Formula & Symmetry & Method & Remark & top zone-centre optical mode [cm⁻¹] \\
\hline
C1 Ti1 W1 & P3m1 & PET-OMAD-S (machine-learned potential) & without LO-TO splitting & 684 \\
Bi1 Ni2 Sb1 Y2 & R3m & PET-OMat-S (machine-learned potential) & without LO-TO splitting & 191 \\